Computed values

half-Heusler ThNiSn(110)/tetragonal SnO₂(100) junction by r²SCAN+rVV10 with HSE06 band edges => valence band step from SnO₂ to ThNiSn 2.99 eV, conduction band step from SnO₂ to ThNiSn 0.371 eV
SiC(111)B (F-43m)/cubic BP(111)A junction, coincidence cell 3 by r²SCAN+rVV10 with HSE06 band edges => valence band step from BP to SiC -1.84 eV, conduction band step from BP to SiC -1.57 eV
trigonal CaMg₂Bi₂(01-11)/tetragonal InGaSb₂(001) [zincblende (100)] junction, coincidence cell 2 by r²SCAN+rVV10 with HSE06 band edges => valence band step from InGaSb₂ to CaMg₂Bi₂ 0.254 eV, conduction band step from InGaSb₂ to CaMg₂Bi₂ 0.712 eV
trigonal CaMg₂N₂(0001)/rhombohedral CaSnF₆(11-20) junction, coincidence cell 2 by r²SCAN+rVV10 with HSE06 band edges => valence band step from CaSnF₆ to CaMg₂N₂ 7.25 eV, conduction band step from CaSnF₆ to CaMg₂N₂ 2.58 eV
tetragonal InGaAs₂(112) [zincblende (110)]/rhombohedral CuAlO₂(01-12) junction by r²SCAN+rVV10 with HSE06 band edges => valence band step from CuAlO₂ to InGaAs₂ 1.33 eV, conduction band step from CuAlO₂ to InGaAs₂ -1.61 eV
cubic PbTiO₃(110)/monoclinic BaTi₂O₅(10-1) junction by r²SCAN+rVV10 with HSE06 band edges => valence band step from BaTi₂O₅ to PbTiO₃ 0.738 eV, conduction band step from BaTi₂O₅ to PbTiO₃ -0.125 eV
cubic Si(110)/α-CaF₂(110) junction, coincidence cell 2 by r²SCAN+rVV10 with HSE06 band edges => valence band step from CaF₂ to Si 6.79 eV, conduction band step from CaF₂ to Si -1.59 eV [experiment: the interface of CaF2 with Si: conduction band offset = 2.8 eV (in size, (111) face, average value, photoemission)]
SiO₂(100) (P4₁2₁2)/tetragonal Cu₂ZnSiTe₄(110) junction by r²SCAN+rVV10 with HSE06 band edges => valence band step from Cu₂ZnSiTe₄ to SiO₂ -4.67 eV, conduction band step from Cu₂ZnSiTe₄ to SiO₂ 2.01 eV
tetragonal LaOBr(001)/tetragonal PbClF(001) junction by r²SCAN+rVV10 with HSE06 band edges => valence band step from PbClF to LaOBr 0.545 eV, conduction band step from PbClF to LaOBr 1.28 eV
cubic CsHgF₃(110)/cubic GaAs(110) junction by r²SCAN+rVV10 with HSE06 band edges => valence band step from GaAs to CsHgF₃ -2.37 eV, conduction band step from GaAs to CsHgF₃ -1.35 eV
Fd-3m ZnGa2O4(110) on Pmc21 ScAlN2(010) [wurtzite (10-10)] by r²SCAN+rVV10 with HSE06 band edges => valence band step from ScAlN₂ to ZnGa₂O₄ -1.81 eV, conduction band step from ScAlN₂ to ZnGa₂O₄ -1.60 eV
zircon-type HfSiO₄(101)/tetragonal InGaSb₂(100) [zincblende (110)] junction by r²SCAN+rVV10 with HSE06 band edges => valence band step from InGaSb₂ to HfSiO₄ -3.45 eV, conduction band step from InGaSb₂ to HfSiO₄ 3.72 eV
hexagonal ZnO(10-10)/orthorhombic AlInN₂(010) [wurtzite (10-10)] junction by r²SCAN+rVV10 with HSE06 band edges => valence band step from AlInN₂ to ZnO -0.613 eV, conduction band step from AlInN₂ to ZnO -0.607 eV
wolframite-type InNbO₄(010)/scheelite-type CaWO₄(112) junction by r²SCAN+rVV10 with HSE06 band edges => valence band step from CaWO₄ to InNbO₄ 0.0331 eV, conduction band step from CaWO₄ to InNbO₄ -0.679 eV
tetragonal MgSiAs₂(110)/tetragonal CuGaSe₂(110) junction by r²SCAN+rVV10 with HSE06 band edges => valence band step from CuGaSe₂ to MgSiAs₂ -0.160 eV, conduction band step from CuGaSe₂ to MgSiAs₂ 0.233 eV
tetragonal SnO₂(100)/monoclinic As₂Te₃(001) junction by r²SCAN+rVV10 with HSE06 band edges => valence band step from As₂Te₃ to SnO₂ -3.26 eV, conduction band step from As₂Te₃ to SnO₂ -1.07 eV
P63mc CdS(10-10) on I4/mcm KN3(100) by r²SCAN+rVV10 with HSE06 band edges => valence band step from KN₃ to CdS 0.706 eV, conduction band step from KN₃ to CdS -2.62 eV
P63/mmc BN(0001) on P-3m1 Mg3Sb2(10-11) by r²SCAN+rVV10 with HSE06 band edges => valence band step from Mg₃Sb₂ to BN -3.63 eV, conduction band step from Mg₃Sb₂ to BN 1.37 eV
tetragonal BiOI(001)/orthorhombic AlInN₂(100) [wurtzite (11-20)] junction by r²SCAN+rVV10 with HSE06 band edges => valence band step from AlInN₂ to BiOI -1.12 eV, conduction band step from AlInN₂ to BiOI -1.62 eV
tetragonal CdZnTe₂(100) [zincblende (110)]/spinel MgSc₂S₄(110) junction by r²SCAN+rVV10 with HSE06 band edges => valence band step from MgSc₂S₄ to CdZnTe₂ 1.96 eV, conduction band step from MgSc₂S₄ to CdZnTe₂ 0.881 eV
monoclinic Y₂Si₂O₇(110)/tetragonal BaTiO₃(100) junction by r²SCAN+rVV10 with HSE06 band edges => valence band step from BaTiO₃ to Y₂Si₂O₇ -0.882 eV, conduction band step from BaTiO₃ to Y₂Si₂O₇ 2.45 eV
P-3m1 La2O3(0001) on Pmn21 AgCd2GaS4(010) by r²SCAN+rVV10 with HSE06 band edges => valence band step from AgCd₂GaS₄ to La₂O₃ -0.896 eV, conduction band step from AgCd₂GaS₄ to La₂O₃ 2.15 eV
hexagonal MgTe(10-10)/α-CaF₂(111) junction by r²SCAN+rVV10 with HSE06 band edges => valence band step from CaF₂ to MgTe 4.70 eV, conduction band step from CaF₂ to MgTe -1.68 eV
rhombohedral Bi₂Se₃(0001)/cubic MgTe₂(100) junction by r²SCAN+rVV10 with HSE06 band edges => valence band step from MgTe₂ to Bi₂Se₃ -0.278 eV, conduction band step from MgTe₂ to Bi₂Se₃ -1.80 eV